Within rev-vdW-DF2, the reaction Ti(Cp)* → Ti* + (Cp)* on Si-terminated TiSi(210) (axes b < c < a) (remark: this method missed its lab check; DFT didn't follow the whole path) is found to have a barrier height from the adsorbed reactant to the transition state of 1.90 eV. Within PBE0-D3(BJ), the gas-phase reaction MoO2Et2 → MoO2Et + Et is found to have a DH_298 (bond dissociation enthalpy) of 253.8 kJ/mol and a molar reaction entropy Δ_rS_m at 298 K and 1 bar of 178 J/(mol K). The reaction [I]* + Ru(EtCp)2 → EtCp* + [I]Ru(EtCp) (Ru(EtCp)2 = bis(ethylcyclopentadienyl)ruthenium) at a full inhibitor layer of iodoethane (bound by EtI → C2H5* + I*; 2.7 per nm²), less one molecule per cell, on bare (111) face of copper (1.48 nm² surface unit cell) was studied in rev-vdW-DF2//r²SCAN+rVV10 (remark: not checked against measurements), where its ΔE$_{rxn}$ (separated reactants → separated products) equals 2.58 eV. Within ωB97M-V//ωB97X-D3(BJ), gaseous GeMe2(CF3) (name: dimethyl(trifluoromethyl)germanium) is found to have a cation relaxation energy (E$_{relaxed}$ − E$_{neutral}$ geometry) of -1.05 eV and an E(anion, optimized) − E(anion, neutral geometry) of -0.76 eV. Within rev-vdW-DF2//r²SCAN+rVV10, the reaction OH* + FC6H4NH2 → C6H5FN* + H2O on amorphous Al2O3 with 7.2 OH per nm² (1.11 nm² cell) (remark: not checked against measurements; one patch of a glass that a learned potential made; the slab has a lower form) is found to have a ΔE$_{r}$ for forming the adsorbed products from the non-interacting reactants of -0.24 eV, a ΔE$_{rxn}$ (separated reactants → separated products) of 0.22 eV, a ΔE$_{rxn}$ (separated reactants → separated products, surface annealed) of 0.03 eV and a reaction energy for desorption of the gaseous product of 0.45 eV. the gas-phase protolysis SiH2Cl2 + HI → SiHCl2I + H2 was studied in transition-state theory with Eckart tunneling on PBE0-D3(BJ)//ωB97X-D3(BJ) (remark: the same calculation in ωB97M-V missed its lab check on rates), where its log₁₀[k$_{∞}$(100 °C)/(cm³ molec⁻¹ s⁻¹)] equals -32.2, its log₁₀[k$_{∞}$(200 °C)/(cm³ molec⁻¹ s⁻¹)] equals -28.1, its log₁₀[k$_{∞}$(300 °C)/(cm³ molec⁻¹ s⁻¹)] equals -25.4 and its log₁₀[k$_{∞}$(400 °C)/(cm³ molec⁻¹ s⁻¹)] equals -23.4. the gas-phase dissociative electron attachment e⁻ + B(OMe) → B⁻ + OCH3 was studied in B2GP-PLYP-D3(BJ)//ωB97X-D3(BJ) (remark: not checked against measurements), where its E$_{th}$ (thermochemical, 0 K) equals 6.00 eV. Within ωB97M-V//ωB97X-D3(BJ), the gas-phase dissociation SiI(NMe2)3 → Si(NMe2)3 + I (remark: not checked against measurements) is found to have a bond dissociation energy (BDE) at 0 K of 3.61 eV. An In atom (bonded to 2 C, and to N of the surface) of intact adsorbed InMe3 on bare β-Si3N4(0001) (coverage 0.67 per nm²) was studied in PBEsol ΔSCF on r²SCAN+rVV10 geometries (remark: its lab check passed, but had no case like this; the surface is metastable, as it has a lower form; partly dissociated, with a bond stretched by over 18%; its calibration, in a metal, may not carry over; at best metastable, as a reacted form is lower), where its BE(In 3d5/2) relative to E$_{vac}$ of the surface prior to adsorption (single-line experimental calibration) equals 450.83 eV. Within DFT (LDA), wurtzite AlN with Sc on 25% of the cation sites, with the dopants filling adjacent basal planes in turn (stress-free, Al36Sc12N48 cell, single domain) is found to have a d33 of 8.3 pm/V, a d31 of -3.5 pm/V, a d15 of -6.7 pm/V and a d$_{33}$,f of a substrate-clamped film along the c axis of 5.37 pm/V. Within PBE0-D3(BJ)//ωB97X-D3(BJ), the formation of the SiFBr⁺/O⁻ ion pair in electron collisions with free SiOFBr molecules (remark: not checked against measurements) is found to have an E$_{th}$ (thermochemical, 0 K) of 13.62 eV. The model's only O atom bonded to one La and one Si in the amorphous SiO2 in a stack of a-La$_{2}$O$_{3}$/a-SiO$_{2}$ stack was studied in PBEsol on HSE06 geometries (remark: atoms' shifts narrowly missed their lab check; one small model of the interface; includes this model's interface dipole), where its O 1s ΔBE (initial state) vs. the a-La$_{2}$O$_{3}$ interior average equals -0.49 eV.